Compound  Symmetry  System  Functional  Result  lab value
TiVO₄  Pc, monoclinic  shear strain of +2.25% between the [001] and [010] directions  DFT (PBEsol)  net moment 0.2 μB/atom  -
In₅BN₆  Cm, monoclinic  -  PET-MAD-S 1.6 (machine-learned potential)  energy of formation -0.1 eV/atom  -
MnCoC₂O₆  R3̄, rhombohedral  -  PET-OMat-S (machine-learned potential)  elastic constant C44 42.23 GPa; Poisson's ratio (Hill average) 0.291; longitudinal speed of sound in a polycrystal 6.697 km/s; transverse speed of sound in a polycrystal 3.633 km/s; elastic Debye temperature 556.4 K  -
monoclinic Ba₂BiSbO₆  -  -  DFT (PBE)  energy relative to the Fm-3m structure -13.48 meV/atom  -
cubic barium chloride  -  uniaxial [001] strain of +0.75%  DFT (PBE)  density 3.441 g/cm³; mean distance to the nearest neighbour 3.196 Å; shortest distance from Cl to its first shell of neighbours 3.196 Å; longest distance from Cl to its first shell of neighbours 3.196 Å; mean transverse strain -0.195 %  unstrained BaCl2 (Pnma): density 3.9 g/cm³ (given as relative density)
LuGa₂AlO₆  R3, rhombohedral  -  DFT (PBE)  hole mass (harmonic mean over directions) 2.008 m_e  -
Mn₂NiCdSb₂  R3m, rhombohedral  (101̄0) plane strained biaxially by -1%  DFT (PBEsol)  density of states within about 0.2 eV of the Fermi level 0.539 states/eV per atom; spin polarisation near the Fermi level -14.87 %; largest spin moment on one atom 3.831 μB; energy relative to the unstrained cell 1.001 meV/atom; mean in-plane stress, positive in tension -0.749 GPa  -
Ga₂AlPAs₂  I4̄m2, tetragonal  -  GFN1-xTB (tight binding)  lowest optical phonon at the zone centre (negative if imaginary) 60.92 cm⁻¹  -